crystal	symmetry	case	method	remark	result
elementary step NH₃(ads) + F(ads) → NH₂(ads) + HF(ads) on the Si-terminated (101̄2) surface of TaSi₂	-	-	r2SCAN+rVV10//rev-vdW-DF2	not checked against measurements	reaction energy (each species adsorbed separately) 0.65 eV
α-AlF₃(011̄2) with one extra AlF₃ formula unit	-	ligand transfer F* + HBr → Br* + HF, which hands Br to the added Al atom (originally bonded to 5 F), 1.92 nm² cell	transition-state theory on ωB97M-V//r2SCAN+rVV10	r2SCAN+rVV10 missed its lab check on barriers; the barrier may be largely the molecule's release from another site	log10 of the rate of crossing the barrier in s⁻¹ (from the gas at 1 Torr, per free site, 150 °C) -6.3; log10 of the rate of crossing the barrier in s⁻¹ (from the gas at 1 Torr, per free site, 250 °C) -4.6; log10 of the rate of crossing the barrier in s⁻¹ (from the gas at 1 Torr, per free site, 350 °C) -3.4; log10 of the rate constant of crossing the barrier in s⁻¹ (from the adsorbed state, 150 °C) -4.9; log10 of the rate constant of crossing the barrier in s⁻¹ (from the adsorbed state, 250 °C) -1.4; log10 of the rate constant of crossing the barrier in s⁻¹ (from the adsorbed state, 350 °C) 1.0
amorphous InGaZnO4	-	O atom (neighbours In at 2.09 Å (which has 5 O), In at 2.10 Å (5 O), In at 2.14 Å (5 O); 2.63 Å from the defect) at an O vacancy (charge +2; the missing O was bonded to 2 In and 2 Zn; nearest metals Zn at 2.2 Å, In at 2.4 Å, In at 2.4 Å, Ga at 3.0 Å and Zn at 3.5 Å), 1 eV broadening, energy scale calibrated to ZnO's measured peak	r2SCAN with a full core hole	such values missed their lab check; a learned potential made the glass; includes a lasting rearrangement of the glass	onset of the O K-edge absorption (where the cross-section reaches 0.25 Mb) 531.01 eV; centroid of the O K-edge absorption (over 528 to 548 eV) 538.34 eV; peak energy of the O K-edge absorption (1st of 4 peaks) 532.2 eV; peak energy of the O K-edge absorption (2nd of 4 peaks) 536.4 eV; peak energy of the O K-edge absorption (3rd of 4 peaks) 538.5 eV; peak energy of the O K-edge absorption (4th of 4 peaks) 546.9 eV
non-crystalline SiC hydrogenated to 42 at.% H (cell formula Si₄₀C₄₄H₆₀)	-	reaction Si-C + NH3 → Si-NH2 + H-C of one molecule with one Si-C bond, at one 1.88 Å bond picked as typical, with the attacked Si bonded to 4 C, and the leaving C to 2 H and 2 Si at angles of 107°, 108° and 111° to the bond, at the transition state	r2SCAN+rVV10	the glass is a bond-switching model	Bader charge of the attacked Si 2.72 e; Bader charge of the leaving C -1.12 e; Bader charge of the molecule's N -1.43 e; Bader charge of the transferred H 0.49 e
beta-silicon nitride	-	Si_N-O_N, in its lowest form at each charge	r2SCAN	not checked against measurements	relaxation volume (charge 0) 10.9 Å³; slope of the formation energy with tensile biaxial strain in the (001) plane (charge 0) -218 meV/%; slope of the formation energy with tensile strain under uniaxial stress along [100] (charge 0, minimum over orientations) -169 meV/%; slope of the formation energy with tensile strain under uniaxial stress along [100] (charge 0, maximum over orientations) 105 meV/%
hydrogen-terminated silicon (100) (2×1, one hydrogen per dimer atom) compared to amorphous SiO₂ with 4.1 OH groups per square nanometer	-	initial uptake of Mo(C6H6)2 with no inhibitor, precursor at 10 Pa	transition-state theory on optB88-vdW//r2SCAN+rVV10 (no better than guessing on published processes)	r2SCAN+rVV10 missed its lab check on sticking probabilities; first steps on ideal surfaces, not a film's selectivity; one patch of a glass that a learned potential made; the limits are for a further step that takes 1 s or no time; the slab has a lower form; this approach missed its lab check on selectivity; uptake on H-terminated Si is rough; uptake on SiO2 may be too low	lower limit of log10 of the uptake rate on H-terminated Si over that on SiO2 (150 °C) -13.7; lower limit of log10 of the uptake rate on H-terminated Si over that on SiO2 (250 °C) -11.2; lower limit of log10 of the uptake rate on H-terminated Si over that on SiO2 (350 °C) -9.3; upper limit of log10 of the uptake rate on H-terminated Si over that on SiO2 (150 °C) -10.3; upper limit of log10 of the uptake rate on H-terminated Si over that on SiO2 (250 °C) -5.5; upper limit of log10 of the uptake rate on H-terminated Si over that on SiO2 (350 °C) -2.2
gaseous SiBr(OMe)3⁺	-	doublet, cation of: bromotrimethoxysilane	ωB97X-D3(BJ)	-	Hirshfeld charge on the Si atom 0.59 e; Hirshfeld charge on the Br atom 0.24 e; least positive Hirshfeld charge on one methoxo ligand 0.00 e; most positive Hirshfeld charge on one methoxo ligand 0.17 e; Hirshfeld spin population on the Si atom 0.01; Hirshfeld spin population on the Br atom 0.56
subsurface interstitial N under the Pt(111) surface	-	2.1 N atoms/nm², most stable site 2.15 to 4.3 Å deep	rev-vdW-DF2	-	largest displacement of a host atom 0.27 Å; strain energy of the host lattice 1.09 eV
P21/c monoclinic phase of Hf₀.₅Zr₀.₅O₂ with Mg dopants at 3.12% of cation sites and charge-neutralizing O vacancies at 1.56% of sites	-	clamped to the polar phase's (001) plane at 0% biaxial strain, in its own lowest orientation, one quasi-random Zr16Hf15MgO63 cell	PBEsol	not checked against measurements	shortest edge of the pseudocubic cell 5.033 Å; middle edge of the pseudocubic cell 5.234 Å; longest edge of the pseudocubic cell 5.277 Å
zinc-blende boron phosphide	-	Feᵢ center	DD-RSH-CAM	a lower state may be missing; this method missed its lab check on levels	zero phonon line (hole capture at charge 0) 1.14 eV; relaxation energy (hole capture at charge 0) 0.11 eV; mean phonon energy (hole capture at charge 0) 65 meV; lower bound on the Huang Rhys factor (hole capture at charge 0) 1.6; classical barrier to nonradiative capture (hole capture at charge 0) 2.56 eV; emission peak if radiative (hole capture at charge 0) 1.04 eV
bare W(110) slab	-	reaction Mo(NtBu)2(NMe2)2 → Mo(NtBu)(NMe2)2* + NtBu* (Mo(NtBu)2(NMe2)2 = bis(tert-butylimido)bis(dimethylamido)molybdenum), 1.48 nm² cell	rev-vdW-DF2//r2SCAN+rVV10	not checked against measurements; other bonds change too	reaction energy (from the separated reactants to the adsorbed products) -6.01 eV
ZrSi2	Cmcm	stoichiometric crystal	r2SCAN + transition-state theory with r2SCAN vibrations	this method missed its lab check on diffusion in compounds; a lower path may exist	Arrhenius activation energy at 300 °C of the net-transport (not tracer) diffusivity of Zr (along a) 4.74 eV; log10 of the net-transport (not tracer) diffusivity of Zr in cm²/s at 100 °C (along a) -63.5; log10 of the net-transport (not tracer) diffusivity of Zr in cm²/s at 300 °C (along a) -41.2; log10 of the net-transport (not tracer) diffusivity of Zr in cm²/s at 400 °C (along a) -35.0; prefactor of the net-transport (not tracer) diffusivity of Zr (along a) 3 cm²/s; activation volume of the net-transport (not tracer) diffusivity of Zr (along a) 1.51 atomic volumes